{"compound": "an O vacancy with added 2 H near the interface of amorphous La2O3 on amorphous SiO2", "system": "0.5 Å into the amorphous La2O3 from interface 1", "method": "HSE06", "remark": "one site in one model; this method missed its lab check", "isotropic HFCC (139La) of the atom with the largest spin population, charge state +1 [MHz]": 911.3}